{"compound": "CrPdAu2 intermetallic", "space_group": "#123", "method": "DFT-PBEsol", "unit cell dimension a [Å]": 3.966, "unit-cell parameter c [Å]": 3.971}
{"compound": "MgCu2F8 (magnesium copper fluoride)", "space_group": "#97", "method": "hybrid DFT (HSE06)", "unit cell dimension a [Å]": 5.223, "unit-cell parameter c [Å]": 9.540}
{"compound": "ZrAuZn2 intermetallic", "space_group": "#216", "system": "cadmium on the zinc site (CdZn) (next to 4 Au and 4 Zn), 1/16 substitution", "method": "DFT (r2SCAN)", "unit cell dimension a [Å]": 6.492, "average bond length at the dopant site (8 nearest neighbors) [Å]": 2.864, "ΔV_atom/V_atom [%]": 1.038}
{"compound": "MgPbSSe", "space_group": "#187", "method": "DFT (r2SCAN)", "unit cell dimension a [Å]": 3.947, "unit-cell parameter c [Å]": 13.94, "calculated density [g/cc]": 6.049, "average distance from each atom to its closest neighbor [Å]": 2.818, "smallest interatomic separation [Å]": 2.735}
{"compound": "Zn2Al3 intermetallic", "space_group": "#164", "system": "nickel on the aluminum site (NiAl) (next to 6 Al and 6 Zn), 1/21 substitution", "method": "DFT (r2SCAN)", "unit cell dimension a [Å]": 2.781, "unit-cell parameter c [Å]": 11.34, "average bond length at the dopant site (12 nearest neighbors) [Å]": 2.700, "ΔV_atom/V_atom [%]": -1.690}
{"compound": "LaMgNaO6Te", "space_group": "#11", "system": "cesium on the sodium site (CsNa), 1/4 substitution", "method": "DFT-PBEsol", "unit cell dimension a [Å]": 5.603, "unit cell dimension b [Å]": 5.574, "unit-cell parameter c [Å]": 7.958, "average bond length at the dopant site (7 nearest neighbors) [Å]": 2.904, "ΔV_atom/V_atom [%]": 2.716}
{"compound": "wolframite-type NiMoO4", "space_group": "P2/c", "system": "Li substituting for Ni, 1 in 4", "method": "DFT (r2SCAN)", "remark": "not the ground state", "unit cell dimension a [Å]": 4.558, "unit cell dimension b [Å]": 5.654, "unit-cell parameter c [Å]": 4.839, "average bond length at the dopant site (6 nearest neighbors) [Å]": 2.103, "ΔV_atom/V_atom [%]": -0.905}
{"compound": "GeNi5Si", "space_group": "#123", "system": "indium on the germanium site (InGe), 1/4 substitution", "method": "DFT (r2SCAN)", "unit cell dimension a [Å]": 3.648, "unit-cell parameter c [Å]": 6.155, "average bond length at the dopant site (12 nearest neighbors) [Å]": 2.605, "ΔV_atom/V_atom [%]": 2.012}
{"compound": "Ga7P4AsSb2", "space_group": "Cm", "method": "DFT (r2SCAN)", "unit cell dimension a [Å]": 17.43, "unit cell dimension b [Å]": 4.013, "unit-cell parameter c [Å]": 9.839}
{"compound": "thortveitite (O7Sc2Si2)", "system": "rhodium on the scandium site (RhSc), 1/8 substitution", "method": "DFT-PBEsol", "unit cell dimension a [Å]": 6.453, "unit cell dimension b [Å]": 8.447, "unit-cell parameter c [Å]": 4.689, "average bond length at the dopant site (6 nearest neighbors) [Å]": 2.055, "ΔV_atom/V_atom [%]": -0.872}
{"compound": "WIr intermetallic", "space_group": "#65", "method": "DFT (r2SCAN)", "unit cell dimension a [Å]": 6.640, "unit cell dimension b [Å]": 6.527, "unit-cell parameter c [Å]": 2.779, "calculated density [g/cc]": 20.74, "average distance from each atom to its closest neighbor [Å]": 2.662, "average distance from W to its 11 nearest neighbors [Å]": 2.745}
{"compound": "Pd5Si (palladium silicide)", "space_group": "#63", "system": "aluminum on the silicon site (AlSi), 1/6 substitution", "method": "DFT (r2SCAN)", "unit cell dimension a [Å]": 2.888, "unit cell dimension b [Å]": 15.78, "unit-cell parameter c [Å]": 7.695, "average bond length at the dopant site (8 nearest neighbors) [Å]": 2.532, "ΔV_atom/V_atom [%]": 0.115}